Formula	Symmetry	Case	Functional	Remark	Result
Mg-doped polar orthorhombic (Pca2_1) Hf0.5Zr0.5O2 with Mg on 3.12% of cation sites, compensating vacancies on 1.56% and uncompensated vacancies on 1.56% of the O sites	-	stress-free, one quasi-random Zr16Hf15MgO62 cell, single domain, axis 1 the long one and 3 along the polarization as counted from fluorite	DFT-LDA	not checked against measurements	piezo coefficient d33 -2.9 pm/V; piezo coefficient d31 -0.1 pm/V; piezo coefficient d32 -2.3 pm/V; piezo coefficient d15 -0.2 pm/V; piezo coefficient d24 10.9 pm/V; substrate-clamped piezoelectric response d33,f along c -3.71 pm/V
amorphous InGaZnO4 surface carrying 6.9 × 10¹⁴ OH/cm²	-	band of the Ga-O stretch of OH bonded to Ga (one mode per cell) at the reacting site before the step O-Si(SiCl3)Cl2* + H2O → O-Si(SiCl3)Cl(OH)* + HCl (earlier: Si2Cl6 binds at O-H and loses Cl as HCl; SiCl3 = trichlorosilyl), 1.2 nm² cell	DFT (PBEsol)	one small patch, and a learned potential made the glass	mean length of the bonds involved in the stretch 1.827 Å
the second transition state in the aqueous cleavage of the Ge-Ge bond of Ge(GeH3)3-GeH3 (a cluster model of germanium) by water (helped by H3PO4)	-	3 further explicit waters, etchant at 1 mol/L, direct path with no adduct; at this point: H transfer	ωB97M-V/SMD//B3LYP-D4	-	IAO partial charge of the central Ge 0.40 e; charge of the departing Ge atom in the intrinsic atomic orbital basis -0.15 e
α-cristobalite SiO2(101) surface with 4.9 Cl atoms per nm²	-	recoil ejection of SiCl from the surface, kick along the outward normal to the group SiCl as a whole, which has 3 Si-O bonds to the surface and whose Si lies 1.88 Å below the highest atom, 1.63 nm² cell at 0 K	r²SCAN molecular dynamics	not checked against measurements	estimated residual outward kinetic energy of SiCl after escape, for a recoil energy of 43.57 eV 22.32 eV; estimated residual outward kinetic energy of SiCl after escape, for a recoil energy of 54.25 eV 34.44 eV
clean Ti(0001)	-	Si atom (in C3H7Si; bonded to 3 C, and to 4 Ti of the surface) of reacted SiMe3Cl (split into C3H7Si (on Ti), 2 × H (on Ti) and Cl (on Ti)), coverage 0.84 per nm²	r²SCAN on r²SCAN+rVV10 geometries	other products may be lower	Bader atomic charge q(Si) in the electronic ground state 1.49 e; Q_Bader of Si (final state, incl. core-hole charge) 0.66 e; screening electrons gained by the adsorbate with the core hole (Bader count, which overstates charge transfer) 0.80
gallium arsenide	-	Ga–N complex (Ga_As–N_As), charge -1, spin 1/2, about C1 symmetry, nucleus: As with 4 Ga at 2.45 to 2.50 Å, 4.0 Å from the atom with the most spin	r²SCAN on HSE06 geometries	-	CQ(⁷⁵As) -15.7 MHz; net spin within the atom's Voronoi cell 0.052 electrons
aluminum nitride	-	O–Zr complex (O_N–Zr_Al), charge 0, spin 1, about Cs symmetry, nucleus: Al with 4 N at 1.85 to 1.90 Å, 3.33 Å from the atom with the most spin	PBEsol on HSE06 geometries	the ground state is unsure	aluminum-27 nuclear quadrupole coupling eQV_zz/h -2.92 MHz; net spin within the atom's Voronoi cell 0.014 electrons
SiC	P63mc	Sc on Si's site at the Si core of the Frank partial of vacancy type, 4H polytype, Burgers vector 1/4[0001], line along ⟨11-20⟩, fault plane (0001), lowest core structure found, one defect per 12.3 Å of line	HSE06 on r²SCAN geometries	the same calculation in r2SCAN missed its lab check in Si; the clean core has a lower form, which was corrected for	binding energy to the dislocation (positive = attractive) at a Fermi level 0.59 eV above the VBM 4.10 eV; binding energy to the dislocation (positive = attractive) at a Fermi level 2.27 eV above the VBM 2.12 eV
clean m-HfO2(001)	-	Cl atom (bonded to 2 Hf of the surface; Cl-surface Hf 2.51 to 2.79 Å) of reacted Si2Cl6 (split into Cl4Si2 (on O) and 2 × Cl (on Hf)), coverage 0.95 per nm²	HSE06 ΔSCF on r²SCAN+rVV10 geometries	not checked against measurements; the surface is metastable, as it has a lower form; other products may be lower	Cl 2p3/2 XPS chemical shift referenced to the Cl atom bonded to Si in the free Si2Cl6 molecule -1.56 eV
tungsten	No. 229	dissolved Sb	optB86b-vdW on r²SCAN geometries	the same calculation in r2SCAN missed its lab check on differences between solutes	activation energy for vacancy-mediated diffusion at equilibrium, referenced to the most stable site 4.66 eV
amorphous 1:4:1 indium-gallium-zinc oxide	-	Ga atom (bonded to 5 O; 3.95 Å from the defect) at an O vacancy holding two H (charge +2; as one H on metal and a hydroxyl; the missing O was bonded to 3 Ga and 1 Zn; nearest metals Ga at 1.8 Å, Ga at 2.0 Å, Ga at 2.4 Å, Zn at 2.7 Å and Ga at 3.5 Å)	LAK on r²SCAN geometries	such values missed their lab check; a learned potential made the glass	quadrupole interaction constant C_Q of the ⁷¹Ga nucleus 17.4 MHz
interstitial F near the interface of amorphous Al2O3 on amorphous InGaZn4O7	-	7.0 Å into the amorphous InGaZn4O7 from interface 1, bonded to 1 In + 1 Zn at charge +1, bonded to 1 In + 1 Zn at charge -1	TASK	one site in one model; the glass itself may hold the carrier; involves a charge at which the stack's own anions bond to each other; the same calculation in HSE06 missed its lab check	trap energy ET − EV for the +1/-1 transition, with respect to the a-InGaZn4O7 valence band 0.11 eV
rutile GeO2 (P42/mnm) with F on 3.12% of the O sites (2.2×10²¹ cm⁻³)	-	periodic array of neutral dopants, at the undoped r2SCAN lattice, no spin-orbit coupling	r2SCAN meta-GGA	not checked against measurements	no. of mobile electrons per dopant atom 1
the Si-terminated fluorite CoSi2(111) / 4 atomic planes of hcp Ti(0001) / Si-terminated fluorite CoSi2(111) junction	-	listed from the bottom up, matched at 7:12:7 surface cells, strained by up to 1.5%, each crystal's close-packed rows turned from the last one's by 11° then 11°, the two leads aligned	PBEsol + Landauer transport	the same calculation in r2SCAN missed its lab check on sharp joins of pure metals; an idealized interface; a layer is distorted or partly rebuilt; its magnetic state is unsure	specific resistance 3.44 fΩ m²; 1 − T̄ (T̄ = mean electron transmission probability) 74.0 %; conductance per area from the Landauer formula 0.2149 ×10¹⁵ S/m²
CH3CH(CH3)OH* → CH3C(CH3)OH* + H* on Ru(0001) with 1.3 hfac ligands per nm² preadsorbed	-	1.59 nm² cell, hfac: hexafluoroacetylacetonate	harmonic transition-state theory on r²SCAN+rVV10//rev-vdW-DF2	the same calculation in rev-vdW-DF2 missed its lab check on clean surfaces' barriers; any barrier to entering the layer is left out; may be too fast, as any rise to the separated fragments isn't counted	log10 of the reactive uptake coefficient at 300 °C, excluding site blocking by the layer 0.0
non-crystalline GeO2	-	one NH3 molecule, at one cell's bottleneck, in a ring of 11 Ge and 11 O atoms, centred 1.67 Å from the nearest atom of the undisturbed glass, closest contact H to O 2.16 Å	PBE0-D3(BJ) on r²SCAN+rVV10 geometries	not checked against measurements; a learned potential made the glass; a lower path may be missing	permeation activation energy EP (maximum along the most favorable pathway through the glass, measured from the free gas) 0.12 eV; diffusion barrier (highest point on the lowest-barrier path through the glass, relative to the lowest-energy site) 1.36 eV
aqueous conversion of [Co(C10H12N2O8)]⁻ (octahedral, singlet, ligand bound by 2 amine N and 4 carboxyl O) to [Co(C10H12N2O8)(H2O)]⁻ (octahedral, singlet, ligand bound by 2 amine N and 3 carboxyl O)	-	balanced by liquid water; ligand, in any protonation state: ethylenediaminetetraacetate	r²SCAN-D4/SMD//B3LYP-D4 with no outer waters	not checked against measurements	ΔG° at 25 °C 29.1 kJ/mol
amorphous indium gallium oxide with an atomic In:Ga ratio of 1:2	-	O atom (neighbours Ga at 1.80 Å (which has 4 O), Ga at 1.86 Å (5 O), In at 2.33 Å (6 O); 2.6 Å from the defect) at an O vacancy (charge 0; the missing O was bonded to 3 Ga; nearest metals Ga at 1.6 Å, Ga at 2.0 Å, Ga at 2.1 Å, In at 3.3 Å and Ga at 3.4 Å), 1 eV broadening, energy scale calibrated to ZnO's measured peak	r²SCAN with a full core hole	not checked against measurements; a learned potential made the glass; includes a lasting rearrangement of the glass	O K-edge absorption cross section at the 1st of 2 peaks 0.88 Mb; O K-edge XAS intensity at the top of peak 2 of 2 (as a cross section) 0.82 Mb
wurtzite GaN	P63mc	B on Ga's site next to Li on Ga's site, charge -1, spin 1/2, about C1 symmetry, nucleus: B with 4 N at 1.61 to 1.66 Å, part of the defect, 1.61 Å from the atom with the most spin	r²SCAN on HSE06 geometries	in a test radical the isotropic part was over 25% off the all-electron value	isotropic ¹¹B hyperfine coupling constant -24.9 MHz; dipolar hyperfine coupling T of ¹¹B (A∥ = a_iso + 2T) 2.36 MHz
interstitial H near the interfaces of Hf0.5Zr0.5O2 over SiO2 on Si(001)	-	0.6 Å into the amorphous SiO2 from interface 2, the first interface of SiO2 with Hf0.5Zr0.5O2, bonded to 1 O at charge +1, bonded to 1 Hf at charge -1, Fermi level at the VBM of Si, against H2 molecules	HSE06 hybrid DFT	one site in one model; not checked against measurements	formation energy of the +1 charge state -0.27 eV
hydroxylated rutile SnO2 (110) surface with terminal and bridging OH densities of 4.7 and 4.7 nm⁻² respectively	-	reaction O-H* + O-SnBr3* → (O)2SnBr2* + HBr (later ligand exchange; following O-H* + SnBr4 → O-SnBr3* + HBr; the grafted Sn is bonded to one O and one OH of the surface), 1.29 nm² cell	r²SCAN+rVV10	not checked against measurements; sensitive to the slab's thickness	ΔE_rxn (separated products) 1.42 eV; ΔE_rxn (adsorbed products, before desorption) 1.13 eV; energy required to desorb the gaseous product 0.29 eV
reaction TiCpCl3* → TiCl3* + (Cp)* on Al-terminated γ-TiAl(110) precovered with 7.3 Cl per nm²	-	1.37 nm² cell	harmonic transition-state theory on optB88-vdW//rev-vdW-DF2	the same calculation in rev-vdW-DF2 missed its lab check on clean surfaces' barriers; the surface itself rearranges; the layer rearranges into a lower form than its reference; the program warned about an electronic state; counts from the reactant's rearranged layer; the search may have missed a lower arrangement of the layer; may include a further rebuilding of the surface; the layer is metastable; a lower path may have been missed; only an estimate, as no saddle converged; may be too fast, as any rise to the separated fragments isn't counted	log10 of the forward rate coefficient in s⁻¹ at 200 °C -13.9; log10 of the forward rate coefficient in s⁻¹ at 300 °C -9.2; log10 of the forward rate coefficient in s⁻¹ at 400 °C -5.9
bixbyite In2O3 exposing an adsorbate-free (111) plane	-	C atom (bonded to H and 2 C) of intact adsorbed hexafluoroacetylacetone (enol), coverage 0.56 per nm²	r²SCAN on r²SCAN+rVV10 geometries	-	Bader atomic charge q(C) in the electronic ground state 0.11 e; Q_Bader of C (final state, incl. core-hole charge) -1.21 e; screening electrons gained by the adsorbate with the core hole (Bader count, which overstates charge transfer) 0.25
alpha-alumina	No. 167	Re-on-Al substitution, net spin 3 μB at charge +1 and 2 μB at charge 0	r2SCAN meta-GGA	this method missed its lab check	(+1/0) charge transition level above the VBM 4.07 eV; (+1/0) charge transition level below the CBM 3.08 eV